DFT results

G0W0+BSE run on BaCaPH (space group P6₃mc) finished: lowest direct exciton binding energy = 0.374 eV, index of refraction at 589 nm (excitons included) = 2.648
HSE06+BSE run on M'-type lutetium tantalate, -0.75% biaxial strain parallel to (010) (remark: doubtful) finished: lowest direct exciton binding energy = 1.091 eV, E_X (lowest bright state) = 5.227 eV, onset energy of strong light absorption (abs. coeff. 10/μm) = 5.293 eV, reflectance R at λ = 589 nm = 14.14 %, refractive index n (λ = 589 nm) = 2.206